First-principles data

According to HSE06 on r2SCAN geometries, a Ga atom (bonded to 5 O at 1.86 to 2.07 Å) in amorphous In-Ga-Zn-O (In:Ga:Zn = 1:2:1) (undefected host, quenched structure no. 4) (remark: such values missed their lab check; a learned potential made the glass) has a C_Q (e²qQ/h) of ⁷¹Ga of 9.6 MHz.
According to LAK on r2SCAN geometries, a Ga atom (bonded to 5 O; 3.57 Å from the defect) at an O vacancy (charge 0; the missing O was bonded to 3 Ga; nearest metals Ga at 1.6 Å, Ga at 1.7 Å, Ga at 2.4 Å, Ga at 2.8 Å and Ga at 3.2 Å) in amorphous In-Ga-Zn-O (In:Ga:Zn = 1:4:1) (remark: such values missed their lab check; a learned potential made the glass) has a C_Q (e²qQ/h) of ⁷¹Ga of 8.3 MHz.
At the DFT (r2SCAN) level, a Ga atom (with a share of the trapped electrons; neighbours O at 1.87, 1.88 and 1.93 Å; nearest metal In at 2.66 Å; 2.78 Å from the defect) at interstitial H (charge -1; as a hydroxyl; nearest metals Zn at 2.4 Å, Zn at 2.4 Å, Zn at 2.5 Å, In at 2.7 Å and Ga at 2.8 Å) in InGaZnO<sub>4</sub> in the amorphous phase (remark: such values missed their lab check; a learned potential made the glass; metals trap two of the electrons, and in HSE06 such forms are almost never as stable as charge +1; includes a lasting rearrangement of the glass) shows a C_Q (e²qQ/h) of ⁷¹Ga of 21.8 MHz and an EFG asymmetry parameter η of 0.48.
According to HSE06 on r2SCAN geometries, a Ga atom (bonded to 5 O; to 4 O without the defect; 2.93 Å from the defect) at interstitial H (charge -1; as a hydroxyl; nearest metals Ga at 2.3 Å, Ga at 2.5 Å, Ga at 2.6 Å, Ga at 2.9 Å and Ga at 3.2 Å) in Ga<sub>2</sub>O<sub>3</sub> in the amorphous phase (remark: such values missed their lab check; a learned potential made the glass; metals trap two of the electrons, and in HSE06 such forms are almost never as stable as charge +1; includes a lasting rearrangement of the glass) has a C_Q (e²qQ/h) of ⁷¹Ga of 12.1 MHz.
According to HSE06 on r2SCAN geometries, a Ga atom (bonded to 4 O; 3.31 Å from the defect) at interstitial H (charge -1; as H on metal; nearest metals Ga at 1.6 Å, Ga at 2.1 Å, Ga at 2.9 Å, Zn at 3.1 Å and Zn at 3.2 Å) in amorphous Ga-Zn-O with Ga:Zn = 2:1 (remark: such values missed their lab check; a learned potential made the glass; usually not the lowest form at this charge; includes a lasting rearrangement of the glass) has a C_Q (e²qQ/h) of ⁷¹Ga of 17.2 MHz.
According to DFT (r2SCAN), a Ga atom (bonded to 4 O; to 5 O without the defect; 2.98 Å from the defect) at interstitial H (charge -1; as H on metal; nearest metals Ga at 1.7 Å, In at 2.0 Å, In at 2.7 Å, Ga at 3.0 Å and In at 3.6 Å) in amorphous In-Ga-O with In:Ga = 1:1 (remark: such values missed their lab check; a learned potential made the glass; usually not the lowest form at this charge) has a C_Q (e²qQ/h) of ⁷¹Ga of -14.1 MHz and an EFG asymmetry parameter η of 0.46.
According to DFT (r2SCAN), a Ga atom (bonded to 4 O; 3.83 Å from the defect) at an O vacancy holding two H (charge 0; as two H on metals; the missing O was bonded to 2 In and 1 Zn; nearest metals In at 2.0 Å, Zn at 2.3 Å, In at 2.4 Å, Ga at 2.8 Å and Ga at 3.4 Å) in amorphous In-Ga-Zn-O (In:Ga:Zn = 3:2:1) (remark: such values missed their lab check; a learned potential made the glass) has a C_Q (e²qQ/h) of ⁷¹Ga of 28.3 MHz and an EFG asymmetry parameter η of 0.30.
According to HSE06 on r2SCAN geometries, a Ga atom (bonded to 4 O; 3.32 Å from the defect) at interstitial H (charge -1; as a hydroxyl; nearest metals Ga at 2.3 Å, Zn at 2.6 Å, Ga at 2.7 Å, Zn at 2.9 Å and Zn at 3.3 Å) in amorphous In-Ga-Zn oxide (In:Ga:Zn = 1:3:2) (remark: such values missed their lab check; a learned potential made the glass; metals trap two of the electrons, and in HSE06 such forms are almost never as stable as charge +1) has a C_Q (e²qQ/h) of ⁷¹Ga of 12.3 MHz.
According to r2SCAN with semicore states, a Ga atom (bonded to 5 O at 1.86 to 2.05 Å) in amorphous In-Ga-Zn-O (In:Ga:Zn = 3:1:2) (undefected host, quenched structure no. 5) (remark: such values missed their lab check; a learned potential made the glass) has a C_Q (e²qQ/h) of ⁷¹Ga of -20.1 MHz.
According to HSE06 on r2SCAN geometries, a Ga atom (bonded to 6 O; 3.84 Å from the defect) at an O vacancy (charge 0; the missing O was bonded to 3 Ga; nearest metals Ga at 1.6 Å, Ga at 1.6 Å, Ga at 2.3 Å, Ga at 3.3 Å and Ga at 3.7 Å) in amorphous Ga-Zn-O with Ga:Zn = 5:1 (remark: such values missed their lab check; a learned potential made the glass) has a C_Q (e²qQ/h) of ⁷¹Ga of 10.6 MHz.
According to DFT (r2SCAN), a Ga atom (bonded to 4 O; 3.48 Å from the defect) at interstitial H (charge +1; as a hydroxyl; nearest metals In at 2.7 Å, Ga at 2.7 Å, In at 2.8 Å, In at 2.8 Å and Ga at 3.2 Å) in amorphous In-Ga-Zn-O (In:Ga:Zn = 4:2:3) (remark: such values missed their lab check; a learned potential made the glass) has a C_Q (e²qQ/h) of ⁷¹Ga of 14.7 MHz and an EFG asymmetry parameter η of 0.85.
At the DFT (r2SCAN) level, a Ga atom (neighbours O at 1.78, 1.90, 1.93 and 1.97 Å; nearest metal Ga at 2.84 Å; 2.37 Å from the defect) at an O vacancy (charge +2; the missing O was bonded to 1 Ga and 2 Zn; nearest metals Zn at 1.9 Å, Ga at 2.4 Å, Zn at 2.5 Å, Ga at 2.8 Å and Zn at 3.6 Å) in amorphous In-Ga-Zn-O (In:Ga:Zn = 1:3:6) (remark: such values missed their lab check; a learned potential made the glass; the sign means little, as η is near 1) shows a C_Q (e²qQ/h) of ⁷¹Ga of 29.5 MHz and an EFG asymmetry parameter η of 0.97.
At the LAK on r2SCAN geometries level, a Ga atom (with a share of the trapped electrons; neighbours O at 1.92, 1.96, 2.03 and 2.18 Å; nearest metal Ga at 2.48 Å; 4.47 Å from the defect) at interstitial H (charge -1; as a hydroxyl; nearest metals Ga at 2.4 Å, Ga at 2.4 Å, In at 2.5 Å, In at 2.6 Å and Ga at 3.0 Å) in amorphous In-Ga oxide (In:Ga = 1:5) (remark: such values missed their lab check; a learned potential made the glass; metals trap two of the electrons, and in HSE06 such forms are almost never as stable as charge +1) shows a C_Q (e²qQ/h) of ⁷¹Ga of -25.3 MHz and an EFG asymmetry parameter η of 0.79.
At the DFT (r2SCAN) level, a Ga atom (bonded to 4 O; 3.82 Å from the defect) at an O vacancy (charge 0; the missing O was bonded to 2 In and 2 Zn; nearest metals In at 1.8 Å, In at 2.2 Å, Zn at 2.4 Å, Zn at 3.0 Å and Zn at 3.4 Å) in amorphous In-Ga-Zn oxide (In:Ga:Zn = 1:1:4) (remark: such values missed their lab check; a learned potential made the glass; it may ionize in a larger cell) shows a C_Q (e²qQ/h) of ⁷¹Ga of -10.3 MHz and an EFG asymmetry parameter η of 0.60.
At the DFT (r2SCAN) level, a Ga atom (bonded to 4 O; 3.66 Å from the defect) at interstitial H (charge +1; as a hydroxyl; nearest metals Zn at 2.3 Å, In at 2.6 Å, In at 2.7 Å, In at 2.7 Å and Zn at 3.0 Å) in amorphous In-Ga-Zn-O (In:Ga:Zn = 5:1:3) (remark: such values missed their lab check; a learned potential made the glass) shows a C_Q (e²qQ/h) of ⁷¹Ga of 21.4 MHz and an EFG asymmetry parameter η of 0.73.